Simulation summary

We ran a collision-limit estimate on CCSD(T)//PBE0-D3(BJ) on the gas-phase reaction ZrCl(OiPr)3 → ZrCl(OiPr)2 + OiPr (remark: not checked against measurements) and found that its upper-limit estimate of log10(k∞ / s⁻¹) at T = 200 °C is -34.4, its upper-limit estimate of log10(k∞ / s⁻¹) at T = 300 °C is -24.8 and its upper-limit estimate of log10(k∞ / s⁻¹) at T = 400 °C is -18.1.
We ran r²SCAN on HSE06 geometries on the vacancy-Mg pair (v_N–Mg_Si) in beta-Si3N4 (charge -2, spin 1/2, on the N site with 3 Si at a mean 1.73 Å, about Cs symmetry) and found that its total spin population on the Mg atoms is 0.08 electrons, its total spin population on the N atoms is 0.27 electrons and its total spin population on the Si atoms is 0.65 electrons.
We ran rev-vdW-DF2 on I in place of one Ru atom 1.3 Å below the Al-terminated RuAl(100) surface (remark: metastable, as the impurity lies over 1 eV lower away from the site) and found that its signed vertical distance of I above the clean slab's top atoms is -1.39 Å, its I off-centering distance is 0.13 Å, its nearest-neighbor I–Ru distance is 2.77 Å, its nearest-neighbor I–Al distance is 2.78 Å, its net charge on iodine (Bader partitioning) is -0.68 e and its maximal displacement magnitude among host atoms is 0.40 Å.
We ran HSE06 (relaxed in HSE06) on a substitutional chlorine impurity (Cl_O) in amorphous InGaZnO4 (at an O site originally bonded to Ga at 1.83 Å, Zn at 1.93 Å, Zn at 1.96 Å) (remark: a learned potential made the glass; not checked against measurements; one site in one model) and found that its ΔE for filling V_O with ½Cl2 (q = 0 → +1, EF = E_CBM, negative if favorable) is -2.35 eV and its ΔE for filling V_O with ½Cl2 (q = +2 → +1, EF = E_CBM, negative if favorable) is -1.84 eV.
When the aqueous conversion of [Cu(C5H7NO4)(H2O)3] (square pyramidal, doublet, ligand bound by 1 amine N and 1 carboxyl O) to [Cu(C5H7NO4)(H2O)] (square planar, doublet, ligand bound by 1 amine N and 2 carboxyl O) (balanced by liquid water; ligand, in any protonation state: L-glutamate) is calculated with PBE0-D3(BJ)/SMD//B3LYP-D4 with no outer waters (remark: not checked against measurements), the ΔG° at 25 °C is 1.1 kJ/mol.
When the gas-phase ion-pair formation e⁻ + TaCl3(NEtMe) → TaCl3⁻ + NEtMe⁺ (rearranged) + e⁻ is calculated with r²SCAN-D4//ωB97X-D3(BJ) (remark: not checked against measurements; a ground state's spin is unsure), the thermodynamic threshold energy at 0 K is 7.79 eV.
We ran detailed balance with unit sticking on r²SCAN+rVV10//rev-vdW-DF2 on SiBr2(CH3)2 on Mo(110) (remark: the same calculation in rev-vdW-DF2 missed its lab check on binding energies) and found that its log₁₀ of the desorption rate coefficient in s⁻¹ at 200 °C is 5.9, its log₁₀ of the desorption rate coefficient in s⁻¹ at 300 °C is 7.7 and its log₁₀ of the desorption rate coefficient in s⁻¹ at 400 °C is 8.9.
When TiCl4 adsorbed on fluorinated hexagonal La2O3(0001), with 15.0 F per nm² (coverage 0.83 per nm², intact) is calculated with rev-vdW-DF2//r²SCAN+rVV10 (remark: not checked against measurements; one of several forms of this termination; the surface is metastable, as it has a lower form), the adsorption energy, negative when adsorption is favourable is -0.68 eV.
When an O atom (bonded to 1 Ga and 3 Zn; 3.87 Å from the defect) at interstitial H (charge -1; as H on metal; nearest metals Zn at 1.6 Å, Zn at 1.7 Å, Zn at 2.9 Å, Ga at 3.2 Å and In at 3.5 Å) in amorphous In-Ga-Zn-O (In:Ga:Zn = 1:1:4) is calculated with HSE06 on r²SCAN geometries (remark: such values missed their lab check; a learned potential made the glass; usually not the lowest form at this charge; includes a lasting rearrangement of the glass), the ¹⁷O NMR quadrupolar coupling parameter C_Q is -2.46 MHz.
We ran HSE06 on a vacancy of C next to a vacancy of Si in 4H-SiC [P63mc] (4H polytype, charge -3, spin 1/2, on the hexagonal site of C and the quasi-cubic site of Si, about Cs symmetry, nucleus: Si with 4 C at 1.87 to 1.89 Å, 3.03 Å from the atom with the most spin) (remark: the isotropic part lacks core polarization) and found that its eigenvalue of A(²⁹Si) closest to zero is -21.8 MHz, its median-magnitude eigenvalue of A(²⁹Si) is -22.4 MHz and its largest-magnitude principal value of the ²⁹Si hyperfine tensor is -27.8 MHz.
When the initial complex of Nb(CH3)3Cl2 with AlCl3 on the gas-phase ligand-exchange pathway to Nb(CH3)2Cl3 + Al(CH3)Cl2 (singlet) is calculated with r²SCAN-D4//ωB97X-D3(BJ) (remark: not checked against measurements), the enthalpy at 298 K with respect to the infinitely separated reactants is -64.1 kJ/mol.
We ran ωB97M-V/SMD//B3LYP-D4 on the third intermediate in the aqueous cleavage of the Ge-O bond of GeCl2(OH)-OGeH3 (a cluster model of GeO2) by F⁻ (3 further explicit waters, etchant at 1 mol/L, associative path; at this point: adduct) and found that its Wiberg bond order (WBO) of the germanium–oxygen bond to the leaving group is 0.39, its partial charge on the central Ge from IAO population analysis is 1.49 e, its leaving O atom charge (IAO) is -0.78 e and its Wiberg bond index (WBI) for the new Ge-F bond is 0.50.
When rock salt AlN with Dy on 4.17% of the cation sites (stress-free, one quasi-random Al46Dy2N48 cell) is calculated with PBEsol (remark: the same calculation in r2SCAN+rVV10 missed its lab check), the energy above the wurtzite phase is 243.2 meV per formula unit.
When TlBi2 [P6/mmm] (r2SCAN structure) is calculated with r²SCAN + Boltzmann transport with a constant mean free path (remark: not checked against measurements; without dispersion, so weakly bound layers or chains may lie too far apart; the lattice has imaginary phonons at 295 K in one or more functionals), the transverse orbital magnetoresistance Δρ/ρ at Bλ = 100 T nm (averaged over three axes) is 1.8 %, the transverse orbital magnetoresistance Δρ/ρ at Bλ = 1000 T nm (averaged over three axes) is 36 %, the three-axis-averaged longitudinal orbital magnetoresistance at Bλ = 100 T·nm is 0.56 % and the three-axis-averaged longitudinal orbital magnetoresistance at Bλ = 1000 T·nm is 8.5 %.
We ran HISS on nitrogen incorporated in place of oxygen in an amorphous oxide of In, Ga and Zn in the atomic ratio 4:1:1 (remark: a learned potential made the glass; not checked against measurements, and a related check on crystals missed; the sites that gave a value needn't be typical) and found that its site-to-site spread (1σ) in the reaction energy of filling V_O from ½N2 (empty q = +2, filled q = -1, EF at the CBM) is 0.56 eV.
We ran transition-state theory on HSE06-D3(BJ)//r²SCAN+rVV10 on hexafluoroacetylacetone (enol) adsorbed on amorphous SiO2 with 4.1 OH per nm² (1.45 nm² cell) (remark: not checked against measurements; one patch of a glass that a learned potential made; the slab has a lower form) and found that its Arrhenius activation energy for molecular desorption (250 °C) is 0.72 eV, its log10[k_des,mol (s⁻¹)] at 150 °C is 9.7, its log10[k_des,mol (s⁻¹)] at 250 °C is 11.3 and its log10[k_des,mol (s⁻¹)] at 350 °C is 12.4.
We ran r²SCAN+rVV10 on a 2-atom W cluster on TiN(111), with a full layer of F in the places of the next N (lowest heaped or upright form) (remark: an idealized termination) and found that its shortest W-W bond length in the cluster is 2.11 Å, its closest contact with a surface F atom is 2.42 Å, its Bader net charge on the supported cluster (positive = electron-deficient) is 0.36 e, its cluster-projected net spin moment, Hirshfeld scheme is 0.5 Bohr magnetons and its adhesion energy relative to the free cluster frozen in its supported geometry (positive = bound) is 0.49 eV.
We ran RPBE//rev-vdW-DF2 on Ru(acac)3 adsorbed on Ru(10-15) (acac: acetylacetonate) (remark: the same calculation in rev-vdW-DF2 missed its lab check on binding energies) and found that its adsorption free energy in the harmonic approximation at 200 °C and 10 Pa is 0.29 eV, its adsorption free energy in the harmonic approximation at 300 °C and 10 Pa is 0.67 eV and its adsorption free energy in the harmonic approximation at 400 °C and 10 Pa is 1.05 eV.
We ran HSE06+rVV10 on r²SCAN+rVV10 geometries on one Li atom on free-standing monolayer GaSe with one Se vacancy in the upper face (remark: not checked against measurements) and found that its ΔE‡ for downward passage through the sheet, relative to the landing site on the upper face is 1.07 eV and its through-layer migration barrier for an atom landing on the lower face, relative to its landing site is 1.16 eV.
We ran HSE06 on r²SCAN geometries on the extrinsic Frank partial in CdTe (cadmium telluride) [F-43m] (Burgers vector 1/3⟨111⟩, line along ⟨110⟩, fault plane (111), lowest core structure found, dipole array with cores 24 Å apart) (remark: this method missed its lab check) and found that its HOMO position above bulk Ev, both cores considered, bulk bandgap 1.52 eV is 0.32 eV and its LUMO energy above the bulk valence-band edge, both cores considered, with a bulk bandgap of 1.52 eV is 1.49 eV.
We ran ωB97M-V/SMD//B3LYP-D4 with 12 explicit outer waters on the ligand substitution [Al(H2O)6]³⁺ + SO4²⁻ → [Al(SO4)(H2O)5]⁺ + H2O in water (ligand, in any protonation state: sulfate) (remark: this method missed its lab check; the method's mean absolute error on like measurements is 1.8 log units) and found that its decadic logarithm of the complexation constant at 25 °C is 4.3 and its ΔrG⦵(25 °C) is -24.8 kJ/mol.
We ran scalar-relativistic r²SCAN on the Lu + Tl system (two neutral atoms in free space) (lowest electronic state found, head-on collision, by centre-of-mass energy) (remark: not checked against measurements; lacks spin-orbit coupling, which matters here) and found that its closest-approach distance at 1 eV is 2.222 Å, its closest-approach distance at 3 eV is 2.084 Å, its closest-approach distance at 10 eV is 1.841 Å, its closest-approach distance at 30 eV is 1.570 Å and its closest-approach distance at 100 eV is 1.267 Å.
We ran r²SCAN ΔSCF on r²SCAN+rVV10 geometries on a C atom (in C8H20HfN2; bonded to 3 H and C; one of 4 alike) of the adsorbed product of the step O-H* + O-Hf(NEt2)3* → (O)2Hf(NEt2)2* + HNEt2 (earlier: Hf(NEt2)4 binds at O-H and loses NEt2 as HNEt2) on hydroxylated (-111) surface of monoclinic HfO2 with 2.3 terminal and 2.3 bridging OH groups per nm² (coverage 0.76 per nm²) (remark: its lab check passed, but had no case like this; the product may have lower forms) and found that its C 1s core-level binding energy (CLBE, from the surface's pre-adsorption vacuum level, aligned to one measured peak) is 289.80 eV.
When an O atom (bonded to 3 In; to 3 In and 1 Zn without the defect; 2.19 Å from the defect) at an O vacancy (charge +2; the missing O was bonded to 3 In; nearest metals In at 2.1 Å, In at 2.4 Å, In at 2.5 Å, Ga at 3.1 Å and Zn at 3.5 Å) in amorphous In-Ga-Zn oxide (In:Ga:Zn = 5:1:3) is calculated with LAK on r²SCAN geometries (remark: such values missed their lab check; a learned potential made the glass), the ¹⁷O NMR quadrupolar coupling parameter C_Q is 6.00 MHz.
We ran LAK on r²SCAN geometries on an O atom (bonded to 1 In, 1 Ga and 1 Zn; 2.98 Å from the defect) at an O vacancy holding one H (charge +1; as H on metal; the missing O was bonded to 3 Ga; nearest metals Ga at 1.7 Å, Ga at 1.9 Å, Ga at 2.0 Å, Zn at 3.5 Å and Zn at 3.5 Å) in amorphous In-Ga-Zn-O (In:Ga:Zn = 1:3:2) (remark: such values missed their lab check; a learned potential made the glass) and found that its ¹⁷O NMR quadrupolar coupling parameter C_Q is 4.53 MHz.
When HfAl intermetallic [Cmcm] (0.2 at.% excess Hf) is calculated with RPBE + dilute-defect thermodynamics (remark: the same calculation in r2SCAN missed its lab check on diffusion in compounds; a lower path may exist), the apparent activation energy of b-axis diffusion at 300 °C, Al vacancy mechanism, formation plus migration is 6.37 eV, the apparent activation energy of b-axis diffusion at 300 °C, Hf vacancy mechanism, formation plus migration is 5.25 eV, the Q_eff ∥ b (300 °C, Al antisite-vacancy pair, formation + migration) is 7.35 eV, the Q_eff ∥ b (300 °C, Hf antisite-vacancy pair, formation + migration) is 3.37 eV, the Q2V,eff (∥ b, 300 °C), E_f,2V + Em,2V is 6.31 eV and the Ea^eff (Hf_i, b axis, 300 °C), formation + migration is 4.97 eV.
When gaseous Pd(O2CH) (name: (formato)palladium) is calculated with ωB97M-V without VV10//ωB97X-D3(BJ), the permanent dipole moment is 2.75 D.
When tetragonal (P42/nmc) ZrO2 with Mg on 6.25% of the cation sites and compensating vacancies on 3.12% of the O sites (clamped to the polar phase's (111) plane at -2% biaxial strain, in its own lowest orientation, one quasi-random Zr30Mg2O62 cell) is calculated with r²SCAN+rVV10, the mean atomic charge of Mg from Bader analysis is 1.77 e, the mean atomic charge of Zr from Bader analysis is 2.69 e and the mean atomic charge of O from Bader analysis is -1.36 e.
When the reaction cyclo[CCCHCHCHCH]* → CCHCHCHCHC* on Si-terminated TiSi(210) (axes b < c < a) is calculated with optB88-vdW//rev-vdW-DF2 (remark: the same calculation in rev-vdW-DF2 missed its lab check), the ETS − EIS, with the adsorbed reactant as initial state is 1.09 eV.
We ran rev-vdW-DF2 on cyclo[CH(SiH)CHCHCHCH]* ⟶ cyclo[CH(Si)CHCHCHCH]* + H* on TaSi2(10-12) with Si termination and found that its r(Si···H) of the scissile bond in the transition structure is 2.03 Å, its rigid-slab imaginary frequency at the first-order saddle point, given as a positive number is 338 cm^-1, its net Bader charge of the adsorbate at the transition state is -1.35 e and its zero-point energy contribution to the forward activation barrier is -0.04 eV.
When substitutional defect F_S in an unsupported GaS sheet one monolayer thick is calculated with r²SCAN+rVV10 (remark: such values missed their lab check), the donor level (0/1+) above Ev is 1.47 eV, the donor level (0/1+) below Ec is 1.34 eV, the (+1/0) charge transition level relative to the vacuum level is -5.03 eV, the acceptor level (1-/0) above Ev is 1.97 eV, the acceptor level (1-/0) below Ec is 0.84 eV and the (0/-1) charge transition level relative to the vacuum level is -4.53 eV.
We ran HSE06 on r²SCAN+rVV10 geometries on polar o-phase (Pca21) HfO2 containing uncompensated O vacancies at a site concentration of 1.56% ((001) film at +2% biaxial strain, Hf32O63 cell, lowest unconstrained path found for polarization reversal in 32 formula units) (remark: the saddle is unconfirmed) and found that its calculated band gap Eg (at the transition state) is 2.5 eV.